Simulation summary

HISS gives V_O–H complex near the a-SiO₂/a-InGaZnO₄ interface, model 2 (a-InGaZnO₄ side of interface 1, d = 2.3 Å) (remark: one site in one model; one charge is only metastable; the glass itself may hold the carrier; the passivant doesn't stay bonded at the defect; a nearby site is lower; a lower state of another sort isn't counted; includes a wider rearrangement of the stack; an unsure charge correction; the same calculation in HSE06 missed its lab check) a (+3/+1) charge transition level above the a-InGaZnO₄ VBM of 3.96 eV.